Calculated properties

| Formula | Space group | Case | experiment | Theory | Remark | Result |
|---|---|---|---|---|---|---|
| tetragonal BaSrTi$_2$O$_6$ (BST 50/50) | P4/mmm, no. 123 | +2.4% isotropic strain within the (110) plane | - | PBEsol | - | hole mass (harmonic mean over directions) 1.149 m_e; energy relative to the unstrained cell 14.07 meV/atom; mean in-plane stress, positive in tension 7.584 GPa |
| hexagonal SrSi$_2$ (strontium disilicide) | P6/mmm, no. 191 | - | SrSi2 (cubic, P4332): density = 3.35 g/cm³ | PBEsol | - | density 3.615 g/cm³; mean distance to the nearest neighbour 2.669 Å; lattice constant a 4.091 Å; lattice constant c 4.558 Å; mean distance from the Sr site to its 12 nearest neighbours 3.282 Å |
| trigonal Cd$_4$Zn$_2$S$_3$Se$_3$ | P3m1, no. 156 | - | - | RPBE | doubtful: it includes the strain energy of another functional's geometry | formation energy -0.6 eV per atom |
| rhombohedral tetraaluminium tricarbide | - | -0.8% isotropic strain within the (0001) plane | - | PBE | - | electron effective mass 0.34 electron masses |